PET-OMat-S (machine-learned potential) predicts that ZrAg₅ in F4̄3m has a lowest optical-branch frequency at the BZ center (negative for an imaginary mode) of 15.09 cm^-1. MACE-MPA-0+D3(BJ) (machine-learned potential) gives GaAl6P7 in R3m a lowest optical-branch frequency at the BZ center (negative for an imaginary mode) of 49.76 cm^-1. PET-OMat-S (machine-learned potential) predicts that wurtzite InAs (-0.5% biaxial strain in the (11-20) plane) has a lowest optical-branch frequency at the BZ center (negative for an imaginary mode) of 39.74 cm^-1. PET-OMat-S (machine-learned potential) predicts that WC-type NbN in P-6m2 (-2.4% biaxial strain in the (10-10) plane) has a lowest optical-branch frequency at the BZ center (negative for an imaginary mode) of 546.3 cm^-1. DFT-PBEsol predicts that HfNbC₂ in P4/mmm (+4.5% biaxial strain in the (001) plane) has a lowest optical-branch frequency at the BZ center (negative for an imaginary mode) of 162.6 cm^-1. DFT-PBE predicts that In2AlP3 in P3m1 (-1% biaxial strain in the (11-20) plane) has a lowest optical-branch frequency at the BZ center (negative for an imaginary mode) of 48.60 cm^-1. DFT-PBE gives ordered PbS₀.₇₅Se₀.₂₅ in Cmmm (+1.5% biaxial strain in the (001) plane) a lowest optical-branch frequency at the BZ center (negative for an imaginary mode) of -50.41 cm^-1. DFT-r2SCAN predicts that TaP in P6̄m2 (+1.2% biaxial strain in the (0001) plane) has a lowest optical-branch frequency at the BZ center (negative for an imaginary mode) of 317.3 cm^-1. PET-OMat-S+D3(BJ) (machine-learned potential) predicts that Na₂SnMoO₆ in R3̄ has a lowest optical-branch frequency at the BZ center (negative for an imaginary mode) of 74.49 cm^-1. GFN1-xTB (tight binding) predicts that ordered Sn₀.₁₂₅Si₀.₃₇₅Ge₀.₅ in Pmm2 (+1% biaxial strain in the (001) plane) has a lowest optical-branch frequency at the BZ center (negative for an imaginary mode) of 49.05 cm^-1. PET-OMAD-S (machine-learned potential) gives ordered Ga₀.₅Al₀.₅ in R3̄m a lowest optical-branch frequency at the BZ center (negative for an imaginary mode) of 95.82 cm^-1. CHGNet 0.3.0 (machine-learned potential) predicts that RuIr in P6̄m2 (-3.6% biaxial strain in the (0001) plane) has a lowest optical-branch frequency at the BZ center (negative for an imaginary mode) of 91.47 cm^-1. EAM (force field) predicts that Au₇Cu₃ in C2 has a lowest optical-branch frequency at the BZ center (negative for an imaginary mode) of 51.96 cm^-1. SevenNet-l3i5 (machine-learned potential) predicts that Fe5MnO8 in F-43m has a lowest optical-branch frequency at the BZ center (negative for an imaginary mode) of 119.3 cm^-1. DFT-PBEsol gives MgHfO3 in P4mm a lowest optical-branch frequency at the BZ center (negative for an imaginary mode) of 67.08 cm^-1. DFT-PBEsol predicts that SrIn₂P₂ in P6₃/mmc has a lowest optical-branch frequency at the BZ center (negative for an imaginary mode) of 34.89 cm^-1. MACE-MPA-0 (machine-learned potential) predicts that ordered Ge₀.₂₅Si₀.₇₅ in Pmn2₁ (+1.5% biaxial strain in the (001) plane, other dimensions held) has a lowest optical-branch frequency at the BZ center (negative for an imaginary mode) of 104.5 cm^-1. MACE-MPA-0 (machine-learned potential) gives LuSc₃AlN₅ in R3m a lowest optical-branch frequency at the BZ center (negative for an imaginary mode) of 105.8 cm^-1. DFT-r2SCAN predicts that ordered Al₀.₅In₀.₅GaO₃ in P3̄m1 has a lowest optical-branch frequency at the BZ center (negative for an imaginary mode) of 101.5 cm^-1. PET-MAD-S 1.6+D3(BJ) (machine-learned potential) gives GaAlO3 in R-3 (+0.8% biaxial strain in the (0001) plane) a lowest optical-branch frequency at the BZ center (negative for an imaginary mode) of 183.4 cm^-1. PET-MAD-S 1.6+D3(BJ) (machine-learned potential) predicts that cubic double perovskite Ba₂YNbO₆ (+1% biaxial strain in the (111) plane, other dimensions held) has a lowest optical-branch frequency at the BZ center (negative for an imaginary mode) of -82.42 cm^-1. DFT (LDA) predicts that CsCl-type YZn (+2% biaxial strain in the (111) plane, other dimensions held) has a lowest optical-branch frequency at the BZ center (negative for an imaginary mode) of 135.5 cm^-1. PET-OMat-S (machine-learned potential) gives ZrNiSi₄ in R3̄m a lowest optical-branch frequency at the BZ center (negative for an imaginary mode) of 125.5 cm^-1. PET-MAD-S 1.6 (machine-learned potential) predicts that a two-dimensional crystal of Sn₂PtS₄Se₂ (+0.8% biaxial strain in its plane) has a lowest optical-branch frequency at the BZ center (negative for an imaginary mode) of 56.31 cm^-1.